DFT results

Compound	Case	Functional	Remark	Result
bare Ru(0001)	reaction MoCl5 → MoCl4* + Cl* at a full inhibitor layer of 3-hexyne (bound by hexyne → C6H9* + ½ H2; 3.2 per nm²), 1.57 nm² cell	rev-vdW-DF2//r2SCAN+rVV10	not checked against measurements; an unconfirmed saddle; the adsorbed precursor is ionized, so this holds only at about one per cell	ETS − EIS, with the adsorbed state as initial state (IS) 0.74 eV
hydroxylated m-HfO2(001) (7.6 bridging OH nm⁻²)	reaction O-H* + O-Hf(NMe2)3* → (O)2Hf(NMe2)2* + HNMe2 (later ligand exchange; following O-H* + Hf(NMe2)4 → O-Hf(NMe2)3* + HNMe2; the grafted Hf is bonded to two O and one OH of the surface), 1.06 nm² supercell	HSE06-D3(BJ)//r2SCAN+rVV10	r2SCAN+rVV10 missed its lab check on barriers	activation barrier 0.48 eV; reverse barrier from the adsorbed products 1.22 eV; ΔE‡_overall, largest rise from any state to a subsequent one, desorption step included 1.25 eV
bare WC(0001), ending in W	etch step HF(g) → F (on 1 W) + H (on 3 W) (HF breaking its H-F bond), 0.88 nm² cell	RPBE//r2SCAN+rVV10	not checked against measurements	forward activation barrier starting from the adsorbed reactant 0.12 eV; ETS relative to the separated reactants 0.07 eV; reverse activation barrier, Ea,rev 1.52 eV
clean TiN(100) surface	reaction HexSH → SH* + C6H13* (HexSH = hexanethiol), surface cell area 1.16 nm²	r2SCAN+rVV10	this method missed its lab check on barriers; crowded by its periodic images	ETS − EIS, with the adsorbed state as initial state (IS) 0.96 eV; apparent activation energy relative to the separated reactants -0.35 eV